Compound	Space group	Case	Method	Remark	Result
hexagonal Hf5InSb3	P63/mcm, no. 193	-	r2SCAN	-	bulk modulus 120 GPa
triclinic NiMo2O7	P-1, no. 2	-	r²SCAN+U+rVV10	-	volume 12.0 Å³/atom
tetragonal BaYSn2Se	P4/nmm, no. 129	-	r²SCAN+rVV10	-	net magnetic moment 0.00 μB/atom
monoclinic Pd6B (001) surface	C2/c, no. 15	-	r²SCAN+rVV10	-	surface energy 1.76 J/m2
Mg4In34CrSnN40	Pm	-	r2SCAN	-	shear modulus 54 GPa; Young's modulus 144 GPa
ilmenite-type NiTiO3 (0001) surface	-	on: cation	r²SCAN+U	-	adsorption energy of H2O on a metal or metalloid ion -0.93 eV; adsorption energy of NH3 on a metal or metalloid ion -1.11 eV; adsorption energy of H2O on a metal or metalloid ion less that of NH3 0.18 eV
hexagonal BaAlSi (0001) surface	P-6m2, no. 187	-	r2SCAN	-	surface energy 0.86 J/m2
trigonal BaMgO2	P3121, no. 152	element: O, temperature: 1200, vacancies: 2	PET-MAD corrected by r²SCAN+U, by classical dynamics	an upper limit	log10 of O's tracer diffusion coefficient (or its upper limit) at 1200 K with 2% of its sites empty, in dynamics under a potential corrected by DFT -8.04 cm²/s; log ionic conductivity of O (or its upper limit) at 1200 K with 2% of its sites empty -2.68 log₁₀ of S/cm